| Formula | Symmetry | Method | Remark | Energy of formation [eV/atom] |
|---|---|---|---|---|
| Ti2Ge2TeO | P4mm | MACE-MPA-0 (machine-learned potential) | - | -0.73 |
| Ru2CoNiAl4 | R-3m | revTPSS | - | -0.68 |
| Nb2ZrTiO8 | Pmm2 | GGA-PBEsol | - | -2.88 |
| ordered Zr0.75Ti0.25Si | Pm | optB86b-vdW | doubtful: it includes the strain energy of another functional's geometry | -0.89 |